Calculated properties

Crystal  Symmetry  System  Method  Electron affinity χ [eV]
diamond cubic Si  Fd-3m  (111) surface, 9.5 Å film, hydrogen-capped  PBE  3.70